With optB88-vdW//rev-vdW-DF2, we obtain for the reaction H2O* + O* → 2 OH* on Mo/Si-terminated tetragonal MoSi2(110) (remark: the same calculation in rev-vdW-DF2 missed its lab check; a lower minimum lies just before the saddle) a barrier height from the separately adsorbed reactants of 0.27 eV.
With rev-vdW-DF2, we obtain for the reaction HI* + O* → OH* + I* on Mo(111) (remark: this method missed its lab check) a barrier height from the separately adsorbed reactants of 0.33 eV.
Calculations on the reaction RuCl4* + Al* → RuCl3* + AlCl* on Ru(0001) with optB88-vdW//rev-vdW-DF2 (remark: the same calculation in rev-vdW-DF2 missed its lab check; further bonds break past the saddle) yield a barrier height from the separately adsorbed reactants of 0.28 eV.
Calculations on the reaction CuI* + Al* → AlI* + Cu* on Al-terminated θ-CuAl2(001) with optB88-vdW//rev-vdW-DF2 (remark: the same calculation in rev-vdW-DF2 missed its lab check; the saddle is only one stage's, and another may be higher; a lower minimum lies just before the saddle; DFT didn't follow the whole path; the top lies below the separated reactants or products) yield a barrier height from the separately adsorbed reactants of 0.28 eV.
Calculations on the elementary step N2H4* + Br* → NH2NH* + HBr* on W(110) with optB88-vdW//rev-vdW-DF2 (remark: the same calculation in rev-vdW-DF2 missed its lab check; a lower path, on which other bonds change too, may exist) yield a barrier height from the separately adsorbed reactants of 2.20 eV.
Calculations on the reaction TiI4* + Si* → TiI3* + SiI* on Si/Ti-terminated C54-TiSi2(131) (axes a < b < c) with rev-vdW-DF2 (remark: this method missed its lab check; close to its periodic image, so may depend on the cell's size) yield a barrier height from the separately adsorbed reactants of 1.15 eV.
With optB88-vdW//rev-vdW-DF2, we obtain for the elementary step CH2C(O)O* + O* → CHC(O)O* + OH* on Ir(211) (remark: the same calculation in rev-vdW-DF2 missed its lab check) a barrier height from the separately adsorbed reactants of 1.81 eV.
Calculations on the elementary step CCHCHCHCCH2CH2CO* + O* → CCHCHCHCCHCH2CO* + OH* on Rh(111) with rev-vdW-DF2 (remark: this method missed its lab check) yield a barrier height from the separately adsorbed reactants of 1.21 eV.
Calculations on the reaction H2* + Br* → HBr* + H* on Al-terminated Al3Ta(110) with optB88-vdW//rev-vdW-DF2 (remark: the same calculation in rev-vdW-DF2 missed its lab check) yield a barrier height from the separately adsorbed reactants of 1.63 eV.
With rev-vdW-DF2, we obtain for the surface reaction iPr-amd(ads) + CH3OH(ads) → HiPr-amd(ads) + CH3O(ads) on Co(0001) (HiPr-amd: N,N'-diisopropylacetamidine, iPr-amd: N,N'-diisopropylacetamidinate) (remark: this method missed its lab check) a barrier height from the separately adsorbed reactants of 0.39 eV.
With optB88-vdW//rev-vdW-DF2, we obtain for the reaction HI* + O* → OH* + I* on Si-terminated NiSi2(111) (remark: the same calculation in rev-vdW-DF2 missed its lab check; the path may rise further; only an estimate, as no saddle converged) a barrier height from the separately adsorbed reactants of 0.08 eV.
With RPBE//rev-vdW-DF2, we obtain for the reaction C2H5* + O* → C2H4* + OH* on Cu(111) a barrier height from the separately adsorbed reactants of 0.55 eV.